First-principles data

ZrCo₂Sb₂ (P-3m1, trigonal), P = 1.5 GPa / r2SCAN / cell volume per atom 18.0 Å^3/atom
SrMg₂Hg₆ (Immm, orthorhombic) / PBEsol / cell volume per atom 23.8 Å^3/atom
V₃Cr₅ (Im-3m, cubic) / PET-OMat-S (machine-learned potential) / shear modulus (VRH average) 61.70 GPa / polycrystalline Young's modulus (Hill) 168.8 GPa / c11 372.9 GPa / c12 133.3 GPa / c44 38.24 GPa / ν_VRH 0.368
WCr₁₀ (C2/m, monoclinic), biaxial ε∥ = -0.5%, (010) plane / HSE06 / near-Fermi-level density of states (DOS, window half-width ≈ 0.4 eV) 0.437 states/eV per atom / strain energy 1.118 meV/atom / mean in-plane normal stress in the tension-positive convention -3.252 GPa
Al7As3Bi4 (R3m), on the lattice of Al7As3Sb4 / HSE06 / calculated minimum direct band gap 0.408 eV
Nb3MoAl2C2 (P3m1) / r2SCAN / c33 305.9 GPa / c44 151.2 GPa / ν_VRH 0.234 / aggregate compressional wave velocity VP 7.276 km s⁻¹ / aggregate shear-wave velocity VS 4.287 km s⁻¹ / Debye characteristic temperature from elastic data 583.9 K
TiNb₂TaC₄ (P2/m, monoclinic) / PET-OMat-S (machine-learned potential) (remark: without LO-TO splitting) / highest Γ-point phonon frequency 690 1/cm
ZrSi₃S₈ (P-3m1, trigonal) / r2SCAN+D3(BJ) / calculated bandgap 0.53 eV
HfZrSn₂S₈ (C2/m, monoclinic) / r2SCAN / unit-cell parameter a 12.80 Å / unit cell dimension b 7.344 Å / lattice parameter c 7.340 Å / D_calc 4.461 g/cm3 / mean nearest-neighbour distance 2.552 Å / angle β between the conventional lattice vectors a and c 124.5 degrees
BaCa3Ge4O12 (Pm) / r2SCAN / calculated minimum direct band gap 2.026 eV
Fe2Co3Ga (P-3m1) / r2SCAN (remark: doubtful: it includes the strain energy of another functional's geometry) / formation energy from the elements -0.26 eV atom⁻¹
Ba₂MgCdAs₄ (I-4m2, tetragonal), lattice fixed to that of Ba₂MgZnAs₄ / r2SCAN / mean nearest-neighbour distance 2.910 Å / mean Cd-site bond distance (CN = 8) 2.815 Å